Calculated properties

r²SCAN+rVV10 shifted to the HSE06 gap gives Pb3In2Br8 [C2/m] a n (E ∥ b, λ = 589 nm) of 2.26, a 589 nm refractive index for polarization 35° off the c-axis of 2.29 and a real part of the refractive index at 589 nm with the electric field 54° off the a axis of 2.38.
r²SCAN+U shifted to the HSE06 gap gives Sr2La2CoW2O12 [R-3m] an index of refraction at 589 nm for light polarized perpendicular to the c-axis of 2.30 and a c-axis refractive index at 589 nm of 2.22.
r²SCAN+rVV10 shifted to the HSE06 gap gives monoclinic Ba5Cd2Sb4O2 [C2/m] a 589 nm refractive index for polarization 23° off the c-axis of 3.69, a n (E ∥ b, λ = 589 nm) of 3.65 and a real part of the refractive index at 589 nm with the electric field 20° off the a axis of 3.77.
r²SCAN+rVV10 shifted to the HSE06 gap predicts that Tl2GeIBr3 [I4mm] has an index of refraction at 589 nm for light polarized perpendicular to the c-axis of 2.68 and a c-axis refractive index at 589 nm of 2.75.
r²SCAN shifted to the HSE06 gap predicts that trigonal RbNaSnF6 [P-31c] has an index of refraction at 589 nm for light polarized perpendicular to the c-axis of 1.36 and a c-axis refractive index at 589 nm of 1.35.
r²SCAN shifted to the HSE06 gap gives rhombohedral Al2(CN2)3 [R-3c] an index of refraction at 589 nm for light polarized perpendicular to the c-axis of 1.71 and a c-axis refractive index at 589 nm of 2.50.
r²SCAN+rVV10 shifted to the HSE06 gap gives orthorhombic CsGdMgS3 [Cmcm] a refractive index at 589 nm for light polarized along a of 2.21, a n (E ∥ b, λ = 589 nm) of 2.10 and a c-axis refractive index at 589 nm of 2.17.
r²SCAN+rVV10 shifted to the HSE06 gap gives triclinic C9H20ClO3PV [P-1] a 589 nm refractive index for polarization 15° off the c-axis of 1.63, a real part of the refractive index at 589 nm with the electric field 40° off the a axis of 1.64 and a principal refractive index at 589 nm (47° from b) of 1.68.
r²SCAN+rVV10 shifted to the HSE06 gap predicts that monoclinic C8H8Cl2CoN4S2 [C2/c] has a n (E ∥ b, λ = 589 nm) of 1.80, a real part of the refractive index at 589 nm with the electric field 47° off the a axis of 1.86 and a 589 nm refractive index for polarization 22° off the c-axis of 2.13.
r²SCAN+U shifted to the HSE06 gap gives rhombohedral Li3Cr3GeO8 [R-3m] an index of refraction at 589 nm for light polarized perpendicular to the c-axis of 2.04 and a c-axis refractive index at 589 nm of 1.87.
r²SCAN+rVV10 shifted to the HSE06 gap predicts that Rb2(N3)Br [P4/mbm] has an index of refraction at 589 nm for light polarized perpendicular to the c-axis of 1.83 and a c-axis refractive index at 589 nm of 1.60.
r²SCAN shifted to the HSE06 gap gives beta-Na2S2 an index of refraction at 589 nm for light polarized perpendicular to the c-axis of 1.90 and a c-axis refractive index at 589 nm of 2.36.
r²SCAN+rVV10 shifted to the HSE06 gap gives CrSe2 [P63/mmc] an index of refraction at 589 nm for light polarized perpendicular to the c-axis of 3.97 and a c-axis refractive index at 589 nm of 3.92.
r²SCAN+rVV10 shifted to the HSE06 gap predicts that C16H8S4Se4 [P-1] has a 589 nm refractive index for polarization 45° off the c-axis of 1.93, a principal refractive index at 589 nm (38° from b) of 2.12 and a real part of the refractive index at 589 nm with the electric field 44° off the a axis of 2.20.
r²SCAN shifted to the HSE06 gap predicts that scheelite LuVO4 has an index of refraction at 589 nm for light polarized perpendicular to the c-axis of 2.34 and a c-axis refractive index at 589 nm of 2.19.
r²SCAN+U shifted to the HSE06 gap predicts that Na2Sc2MoO6 [C2/m] has a 589 nm refractive index for polarization 6° off the c-axis of 1.89, a n(589 nm) nearly ⊥ bc of 2.09 and a n (E ∥ b, λ = 589 nm) of 2.31.